First-principles data

ωB97M-V//ωB97X-D3(BJ) predicts that gaseous BCl2(iPr-amd) (name: dichloro(N,N'-diisopropylacetamidinato)borane) has a contribution of nitrogen 2p atomic orbitals to the molecular orbital that loses an electron on vertical ionization of 80 %, a contribution of carbon 2p atomic orbitals to the molecular orbital that loses an electron on vertical ionization of 9 %, a contribution of chlorine 3p atomic orbitals to the molecular orbital that loses an electron on vertical ionization of 5 % and a hole-orbital RMS radius (vertical ionisation) of 1.9 angstrom.